Q: What does r2SCAN meta-GGA give for the AlN(0001)/MoNi<sub>4</sub> interface?
A: The interfacial energy σ is 2.30 J/m2.

Task: estimate the r2SCAN+rVV10 result for I4/mcm V5Si3(100) on Pa-3 MgSe2(100) (remark: this method failed a lab check: work of separation).
Answer: work of separation W<sub>sep</sub> 3.06 J/m2

Task: estimate the r2SCAN meta-GGA result for Hg in the Ag matrix (T = 650 K).
Answer: segregation free energy at grain boundaries (ΔF<sub>seg</sub>) -0.141 eV, segregation energy at the most favorable site -0.223 eV and lattice volume expansion per solute atom 4.005 Å^3

Q: What does r2SCAN+rVV10 give for hexagonal BaAg<sub>5</sub>(11-21) on top of rhombohedral ZnPdF<sub>6</sub>(01-12) (remark: this method failed a lab check: work of separation)?
A: The work of separation W<sub>sep</sub> is 2.94 J/m2.

Task: estimate the r2SCAN+rVV10 result for tetragonal Cu<sub>2</sub>WS<sub>4</sub>(001) on top of orthorhombic SrBi<sub>2</sub>Ta<sub>2</sub>O<sub>9</sub>(100).
Answer: work of separation W<sub>sep</sub> 0.31 J/m2, smallest cross-interface atomic separation 3.00 angstrom and interface dipole barrier -0.72 eV

Task: estimate the r2SCAN+rVV10 result for Fd-3m Ti2C(111) on Immm LiC(112) (remark: this method failed a lab check: work of separation).
Answer: work of separation W<sub>sep</sub> 2.76 J/m2

Task: estimate the HSE06 + SOC result for the AlSb/InP<sub>0.625</sub>Sb<sub>0.375</sub> interface on InP<sub>0.375</sub>Sb<sub>0.625</sub>(110).
Answer: ΔE<sub>c</sub> (InP<sub>0.625</sub>Sb<sub>0.375</sub> relative to AlSb) -1.262 eV, ΔE<sub>v</sub> (AlSb relative to InP<sub>0.625</sub>Sb<sub>0.375</sub>) -0.020 eV, computed energy gap of AlSb 1.396 eV and computed energy gap of InP<sub>0.625</sub>Sb<sub>0.375</sub> 0.114 eV

Task: estimate the r2SCAN meta-GGA result for crystalline PdTi/a-HfO<sub>2</sub>, with 2 O/nm² at the interface (remark: a learned potential made the glass; this method failed its lab check).
Answer: gate electrode EWF 3.962 eV

Task: estimate the HSE06 + SOC result for the Al<sub>0.625</sub>Ga<sub>0.375</sub>As<sub>0.6875</sub>P<sub>0.3125</sub>/Al<sub>0.8125</sub>Ga<sub>0.1875</sub>As interface on GaAs(001).
Answer: ΔE<sub>c</sub> (Al<sub>0.8125</sub>Ga<sub>0.1875</sub>As relative to Al<sub>0.625</sub>Ga<sub>0.375</sub>As<sub>0.6875</sub>P<sub>0.3125</sub>) 0.057 eV, ΔE<sub>v</sub> (Al<sub>0.625</sub>Ga<sub>0.375</sub>As<sub>0.6875</sub>P<sub>0.3125</sub> relative to Al<sub>0.8125</sub>Ga<sub>0.1875</sub>As) 0.008 eV, computed energy gap of Al<sub>0.625</sub>Ga<sub>0.375</sub>As<sub>0.6875</sub>P<sub>0.3125</sub> 1.903 eV and computed energy gap of Al<sub>0.8125</sub>Ga<sub>0.1875</sub>As 1.967 eV

Task: estimate the r2SCAN+rVV10 result for trigonal TiTe<sub>2</sub>(0001) on top of tetragonal Ba<sub>3</sub>SiO<sub>5</sub>(112).
Answer: smallest cross-interface atomic separation 3.37 angstrom and interface dipole barrier 2.43 eV

Q: What does r2SCAN+rVV10 give for orthorhombic Sr<sub>2</sub>Ge(100) on top of orthorhombic YFeO<sub>3</sub>(110)?
A: The work of separation W<sub>sep</sub> is 1.88 J/m2, the smallest cross-interface atomic separation is 2.32 angstrom and the interface dipole barrier is -0.84 eV.

Task: estimate the r2SCAN+rVV10 result for the C2/m NbAs2(10-1)/Fm-3m Rb2PtCl6(111) interface.
Answer: smallest cross-interface atomic separation 3.18 angstrom and interface dipole barrier 0.16 eV

Task: estimate the r2SCAN meta-GGA result for C54-TiSi<sub>2</sub>(311) contact on Si(111) with B_Si at the interface (1.3×10¹⁴ per cm²) (remark: another sort of site lies lower; a nearly equal site gives another shift; a lone dopant may differ; an idealized interface; this method failed its lab check).
Answer: Schottky barrier height for electrons 0.41 eV and hole Schottky barrier height 0.37 eV

Q: What does r2SCAN+rVV10 with HSE06 band edges give for the interface between Bi(0001) and WO<sub>3</sub>(−101) (monoclinic tungsten trioxide type)?
A: The Schottky barrier Φ<sub>n</sub> is 0.12 eV.

Q: What does r2SCAN+rVV10 give for TiO<sub>2</sub>(100) (P4<sub>2</sub>/mnm) on top of sodalite-type Ca<sub>4</sub>Al<sub>6</sub>O<sub>13</sub>(100)?
A: The work of separation W<sub>sep</sub> is 1.06 J/m2, the smallest cross-interface atomic separation is 1.73 angstrom and the interface dipole barrier is 1.28 eV.

Task: estimate the HSE06 + SOC result for the Hg<sub>0.6875</sub>Mg<sub>0.3125</sub>Se/Hg<sub>0.1875</sub>Mg<sub>0.8125</sub>S<sub>0.1875</sub>Se<sub>0.4375</sub>Te<sub>0.375</sub> interface on CdSe(001).
Answer: ΔE<sub>c</sub> (Hg<sub>0.1875</sub>Mg<sub>0.8125</sub>S<sub>0.1875</sub>Se<sub>0.4375</sub>Te<sub>0.375</sub> relative to Hg<sub>0.6875</sub>Mg<sub>0.3125</sub>Se) 1.198 eV, ΔE<sub>v</sub> (Hg<sub>0.6875</sub>Mg<sub>0.3125</sub>Se relative to Hg<sub>0.1875</sub>Mg<sub>0.8125</sub>S<sub>0.1875</sub>Se<sub>0.4375</sub>Te<sub>0.375</sub>) 0.145 eV, computed energy gap of Hg<sub>0.6875</sub>Mg<sub>0.3125</sub>Se 0.703 eV and computed energy gap of Hg<sub>0.1875</sub>Mg<sub>0.8125</sub>S<sub>0.1875</sub>Se<sub>0.4375</sub>Te<sub>0.375</sub> 2.046 eV